Simulation summary

Crystal	Case	Functional	Remark	QTAIM charge of the reacting O atom at the transition state [e]	QTAIM charge of the reacting Mo atom at the transition state [e]	QTAIM charge of the reacting Cl atom at the transition state [e]
amorphous HfO2 surface with an OH density of 6.7 nm⁻²	reaction [C5H7O2]* + MoCl5 → Cl* + [C5H7O2]MoCl4* at a full inhibitor layer of acetylacetone (enol) (bound by Hacac + OH* → C5H7O2* + H2O; 3.3 per nm²), in-plane cell area 1.19 nm²	r2SCAN+rVV10	one patch of a glass that a learned potential made	-1.22	2.05	-0.70